Computed values

Calculations on Ni2YSiP [I4mm] with r2SCAN yield a phonon-limited resistivity at 300 K along the best direction of 8.99 μΩ cm, a ratio of the highest to the lowest resistivity by direction of 2.00, a phonon-limited resistivity at 77 K by Ziman's formula in r2SCAN of 1.64 μΩ cm, a rise of the phonon-limited resistivity with temperature at 300 K in r2SCAN of 0.386 % per K, a Drude lifetime of the electrons at 300 K in r2SCAN of 16.9 fs and a plasma energy in r2SCAN of 4.63 eV. With PBEsol, we obtain for CaSrN [R3m] a phonon-limited resistivity at 300 K along the best direction of 7.47 μΩ cm, a ratio of the highest to the lowest resistivity by direction of 12.03, a phonon-limited resistivity at 77 K by Ziman's formula of 1.21 μΩ cm, a rise of the phonon-limited resistivity with temperature at 300 K of 0.40 % per K, a Drude lifetime of the electrons at 300 K of 66.4 fs and a plasma energy in PBEsol of 2.62 eV. With PBEsol, we obtain for CaSiH [R-3m] a phonon-limited resistivity at 300 K along the best direction of 31.74 μΩ cm, a ratio of the highest to the lowest resistivity by direction of 7.61, a phonon-limited resistivity at 77 K by Ziman's formula of 5.01 μΩ cm, a rise of the phonon-limited resistivity with temperature at 300 K of 0.43 % per K, a Drude lifetime of the electrons at 300 K of 15.7 fs and a plasma energy in PBEsol of 2.64 eV. Calculations on Au3In [Pmmn] with r2SCAN yield a phonon-limited resistivity at 300 K along the best direction of 9.33 μΩ cm, a ratio of the highest to the lowest resistivity by direction of 1.36, a phonon-limited resistivity at 77 K by Ziman's formula in r2SCAN of 2.65 μΩ cm, a rise of the phonon-limited resistivity with temperature at 300 K in r2SCAN of 0.337 % per K, a Drude lifetime of the electrons at 300 K in r2SCAN of 6.3 fs and a plasma energy in r2SCAN of 8.36 eV. Calculations on ZrAsTe [P4/nmm] with r2SCAN yield a phonon-limited resistivity at 300 K along the best direction of 14.48 μΩ cm, a ratio of the highest to the lowest resistivity by direction of 27.47, a phonon-limited resistivity at 77 K by Ziman's formula in r2SCAN of 3.29 μΩ cm, a rise of the phonon-limited resistivity with temperature at 300 K in r2SCAN of 0.363 % per K, a Drude lifetime of the electrons at 300 K in r2SCAN of 14.0 fs and a plasma energy in r2SCAN of 4.04 eV. With r2SCAN, we obtain for Ag5CaP [P4/nmm] a phonon-limited resistivity at 300 K along the best direction of 6.66 μΩ cm, a ratio of the highest to the lowest resistivity by direction of 21.30, a phonon-limited resistivity at 77 K by Ziman's formula in r2SCAN of 1.78 μΩ cm, a rise of the phonon-limited resistivity with temperature at 300 K in r2SCAN of 0.353 % per K, a Drude lifetime of the electrons at 300 K in r2SCAN of 33.1 fs and a plasma energy in r2SCAN of 3.89 eV. Calculations on YGa2 [P6/mmm] with r2SCAN yield a phonon-limited resistivity at 300 K along the best direction of 23.10 μΩ cm, a ratio of the highest to the lowest resistivity by direction of 2.00, a phonon-limited resistivity at 77 K by Ziman's formula in r2SCAN of 5.55 μΩ cm, a rise of the phonon-limited resistivity with temperature at 300 K in r2SCAN of 0.35 % per K, a Drude lifetime of the electrons at 300 K in r2SCAN of 7.7 fs and a plasma energy in r2SCAN of 4.78 eV. With r2SCAN, we obtain for ZnCuNi [P4mm] a phonon-limited resistivity at 300 K along the best direction of 3.16 μΩ cm, a ratio of the highest to the lowest resistivity by direction of 1.58, a phonon-limited resistivity at 77 K by Ziman's formula in r2SCAN of 0.64 μΩ cm, a rise of the phonon-limited resistivity with temperature at 300 K in r2SCAN of 0.36 % per K, a Drude lifetime of the electrons at 300 K in r2SCAN of 29.3 fs and a plasma energy in r2SCAN of 6.31 eV. Calculations on AgMg [I41/amd] with PBEsol yield a phonon-limited resistivity at 300 K along the best direction of 3.80 μΩ cm, a ratio of the highest to the lowest resistivity by direction of 1.90 and a resistivity at 300 K of a square wire 8 nm wide of 16.3 μΩ cm. Calculations on Pd2LaAs2 [I4/mmm] with r2SCAN yield a phonon-limited resistivity at 300 K along the best direction of 30.25 μΩ cm. With r2SCAN, we obtain for Nb4KO6 [P4/mmm] a phonon-limited resistivity at 300 K along the best direction of 53.27 μΩ cm. Calculations on Y2CuSi3 [Imm2] with PBEsol yield a phonon-limited resistivity at 300 K along the best direction of 19.83 μΩ cm, a ratio of the highest to the lowest resistivity by direction of 1.69, a phonon-limited resistivity at 77 K by Ziman's formula of 2.85 μΩ cm, a rise of the phonon-limited resistivity with temperature at 300 K of 0.39 % per K, a Drude lifetime of the electrons at 300 K of 13.9 fs and a plasma energy in PBEsol of 3.88 eV.